Computed values

Q: What does transition-state theory on HSE06-D3(BJ)//r2SCAN+rVV10 give for the reaction Ru(PhEt)(Et-chd) → Ru(PhEt)* + Et-chd (Ru(PhEt)(Et-chd) = (1-ethyl-1,4-cyclohexadiene)(ethylbenzene)ruthenium) on amorphous HfO2 with 6.7 OH per nm² (1.19 nm² cell, gas at 10 Pa) (remark: r2SCAN+rVV10 missed its lab check on sticking probabilities; a higher saddle may lie on the way; a lower path may exist; a structure isn't fully relaxed; crowded by its periodic images; one patch of a glass that a learned potential made; the saddle may be that of another motion; with estimated vibrations)?
A: The log10 of the forward rate constant from the adsorbed state (s⁻¹) at 250 °C is -12.2.

Q: What does HSE06 on r2SCAN+rVV10 geometries give for Zn/Hf co-doped zinc-blende AlN (12.5% Zn and 12.5% Hf, as fractions of cation sites) (stress-free, one quasi-random Al36Zn6Hf6N48 cell) (remark: not checked against measurements)?
A: The ΔEv relative to wurtzite (anion alignment) is -0.29 eV and the ΔEc relative to wurtzite (anion-aligned) is -0.26 eV.

Q: What does rev-vdW-DF2//r2SCAN+rVV10 give for the etch step (*Ge)(*Si)SiF2 + F2(g) → (*Si)SiF3 + *GeF (F2 breaking the Si-Ge back bond; once the site has reacted with 1 F2; Ge in place of one of the site's Si neighbours) on (2×1)-reconstructed Si(100) carrying one F on every dimer atom (1.18 nm² cell) (remark: not checked against measurements; a ligand bridges two atoms, which the equation doesn't show)?
A: The reaction energy referenced to the separated reactants is -6.56 eV.

Task: estimate the r2SCAN + spin-orbit coupling result for Cu4BaAs2 in R-3m (r2SCAN structure).
Answer: ballistic conductance per unit area across the (0001) plane 0.183 ×10¹⁵ S/m², ballistic conductance per unit area across the (10-10) plane 0.243 ×10¹⁵ S/m², ballistic conductance per unit area across the (11-20) plane 0.240 ×10¹⁵ S/m² and ballistic conductance per unit area across the (10-11) plane 0.245 ×10¹⁵ S/m²

Q: What does harmonic transition-state theory on optB88-vdW//rev-vdW-DF2 give for bond scission in RuH2(PF3)4* to give RuH2(PF3)3* and PF3* on Ru(0001) with a pre-existing CO adlayer of density 5.7 nm⁻² (1.59 nm² cell) (remark: the same calculation in rev-vdW-DF2 missed its lab check on clean surfaces' barriers; it may split as it lands; further bonds break past the saddle)?
A: The log10(kf/s⁻¹) at 200 °C is 12.1, the log10(kf/s⁻¹) at 300 °C is 12.2 and the log10(kf/s⁻¹) at 400 °C is 12.3.

Q: What does ωB97M-V/SMD//B3LYP-D4 give for the aqueous cleavage of the Al-O bond of [Al(OH)(H2O)4-OH2]²⁺ by water (3 further explicit waters, in pure water, water exchange) (remark: this method missed its lab check; the change with temperature is unreliable; continuum solvation is poor at so high a charge; ωB97M-V's barriers on metals are below measured ones)?
A: The activation free energy at 80 °C (largest rise from the reactants or any earlier minimum) is 30.8 kJ/mol, the log10(k_Eyring/s⁻¹) per bond at 80 °C in pure water is 8.3, the activation free energy at 160 °C (largest rise from the reactants or any earlier minimum) is 36.5 kJ/mol and the log10(k_Eyring/s⁻¹) per bond at 160 °C in pure water is 8.6.

Task: estimate the HSE06 result for P42/nmc-phase HfO2 whose cation sites are 3.12% Sc and whose anion sites are 1.56% H (stress-free, one quasi-random Hf31ScO63H cell) (remark: not checked against measurements).
Answer: theoretical electronic band gap (counting any defect levels) 6.0 eV

Task: estimate the HSE06 ΔSCF on r2SCAN geometries result for a defect pair of a vacancy on the S sublattice and a vacancy on the S sublattice in 2H-WS2 (2H polytype, at the measured lattice, charge 0, atom: W with 4 S at 2.39 Å and 2 W at 2.83 Å, 2.3 Å from the defect) (remark: such values missed their lab check, which had only other elements).
Answer: change in tungsten 4f binding energy from its perfect-crystal value -0.10 eV